First-principles data

monoclinic Ga₂AlPAs₂ (space group #5), point defect Mg(Ga) (next to 3 As and 1 P), site fraction 1/12
functional: DFT-HSE06
computed width of the largest electronic gap close to EF: 1.990 eV
computed energy gap between occupied and unoccupied states: 0.000 eV

tetragonal AgHg₂InSe₄ (space group #121)
functional: DFT-r2SCAN
computed energy gap: 0.00 eV

Hf2Co6B (space group Fm-3m)
functional: DFT-r2SCAN
magnetization M: 0.32 Bohr magnetons per atom

Heusler FeCo₂Ge (space group #225), point defect Sb(Ge), site fraction 1/8
functional: DFT-r2SCAN
a-axis lattice constant: 5.745 Å
average distance from the dopant site to its 8 nearest neighbors: 2.542 Å
volume change per atom: 2.166 %

monoclinic BaPbHgO₂Br₂ (space group #8), neutral point defect V(O) (4-fold site), relative to the pure elements, supercell of 28 atoms
functional: DFT-r2SCAN
energy of formation: 2.64 eV

NiAgCu6 (space group Pm), neutral B interstitial, 32-atom cell
functional: DFT-PBEsol
average DOS within approximately ±0.4 eV of the Fermi level: 0.376 states/eV per atom

tetragonal HfNb₂Si₂ (space group #127), (100) surface plane, 3.4 Å thick film
functional: HISS+SOC
average DOS within approximately ±0.2 eV of the Fermi level: 0.909 states/eV per atom

orthorhombic NiTi (space group #62), (010) surface plane, 8.1 Å thick film
functional: mBEEF
remark: doubtful: it includes the strain energy of another functional's geometry
E_surf: 2.30 J m-2